Task: estimate the r2SCAN meta-GGA result for Ti3N2 (titanium nitride) (R-3c, rhombohedral).
Answer: reflectance (450 nm) 43 %, reflectance (550 nm) 51 %, reflectance (633 nm) 51 % and reflectance (650 nm) 50 %

Q: What does r2SCAN meta-GGA give for CrFe5Co6 (Immm)?
A: The nearest neighbours (Fe–Co) is 2.45 Å and the nearest neighbours (Cr–Co) is 2.48 Å.

Q: What does r²SCAN+U give for Zn2FeV3O8 (zinc iron vanadium oxide) (R-3m, rhombohedral)?
A: The bulk modulus is 187 GPa.

Task: estimate the r²SCAN+U result for MgCo2V2O8 (magnesium cobalt vanadium oxide) (Pm, monoclinic).
Answer: electrons per atom (filled shells, Co 3d) 7.1, band centre from the valence band top (filled shells, Co 3d) -2.53 eV, electrons per atom (filled shells, V 3d) 2.9, band centre from the valence band top (filled shells, V 3d) -3.87 eV, electrons per atom (filled shells, O 2p) 5.0 and band centre from the valence band top (filled shells, O 2p) -3.14 eV

Task: estimate the r2SCAN meta-GGA result for LaRhSi2 (lanthanum rhodium silicide) (R-3m, rhombohedral).
Answer: field gradient Vzz (La) 1.27 ×10²¹ V/m², field gradient's asymmetry (La) 0.01, quadrupole coupling size (La) 6.34 MHz, highest NQR line (La) 1.36 MHz, field gradient Vzz (Rh) 4.64 ×10²¹ V/m² and field gradient's asymmetry (Rh) 0.01

Task: estimate the r2SCAN meta-GGA result for the Cr-Ni compound Cr2Ni13 (P-1, triclinic).
Answer: states at the Fermi level per eV per atom of its element (Cr 3d) 1.16 and states at the Fermi level per eV per atom of its element (Ni 3d) 1.07

Task: estimate the r²SCAN+rVV10 shifted to the HSE06 gap result for C17H9Cl2NO3Zn (P-1, triclinic).
Answer: refractive index at 589 nm (at 37° from a) 1.67, refractive index at 589 nm (at 46° from c) 2.42 and refractive index at 589 nm (at 31° from b) 2.92

Task: estimate the r2SCAN meta-GGA result for the Sc-Zr-Ni compound ScZrNi2 (Amm2, orthorhombic).
Answer: interband ε2 (3 eV) 15 and interband ε2 (5 eV) 8.8

Q: What does r2SCAN meta-GGA give for the La-Au-Zn compound La2AuZn3 (Pmm2, orthorhombic)?
A: The resistivity times mean free path along worst axis is 16.5 ×10⁻¹⁶ Ω m².

Q: What does r²SCAN+U+rVV10 give for BiCrO4 (bismuth chromium oxide) (P2/c, monoclinic)?
A: The bulk over shear modulus is 2.55, the longitudinal sound speed is 4.21 km/s, the transverse sound speed is 2.14 km/s, the mean sound speed is 2.40 km/s, the Debye temperature is 293 K and the minimum lattice thermal conductivity is 0.80 W/(m K).

Q: What does r²SCAN+U give for BaV2SbO8 (P-3, trigonal)?
A: The mean Bader basin volume (Ba) is 24.8 Å³, the mean Bader basin volume (V) is 7.9 Å³, the mean Bader basin volume (Sb) is 10.1 Å³ and the mean Bader basin volume (O) is 16.8 Å³.

Q: What does r2SCAN meta-GGA give for BaCa2Ge3O9 (P-1, triclinic)?
A: The elastic constant (C24) is -1.0 GPa, the elastic constant (C25) is 3.0 GPa, the elastic constant (C26) is 3.3 GPa, the elastic constant (C34) is -4.8 GPa, the elastic constant (C35) is -7.0 GPa and the elastic constant (C36) is 3.4 GPa.

Q: What does r2SCAN meta-GGA give for Rb2NaRhH6 (rubidium sodium rhodium hydride) (P-3m1, trigonal)?
A: The energy above hull is 0.0 meV/atom, the cohesive energy is 2.61 eV/atom and the density is 2.82 g/cm³.

Q: What does r2SCAN meta-GGA give for Sc3AgO (scandium silver oxide) (Cmcm, orthorhombic)?
A: The resistivity times mean free path along worst axis is 49.9 ×10⁻¹⁶ Ω m² and the spin polarisation of current is -12 %.

Task: estimate the r2SCAN meta-GGA result for the Ca-Rh-Sn compound Ca4Rh7Sn6 (Im-3m, cubic).
Answer: unscreened plasma energy of free electrons 2.87 eV, lowest plasmon 14.15 eV, plasmonic quality −ε1/ε2 at 633 nm 0.03, sunlight absorbed by an opaque piece 42 %, daylight through a 10 nm film 24 % and mean interband ε2 from 800 to 2500 nm 42

Q: What does r2SCAN meta-GGA give for the Ba-Ag-Au compound Ba3AgAu3 (Imm2, orthorhombic)?
A: The states at Fermi level with spin-orbit coupling is 0.62 per eV per atom.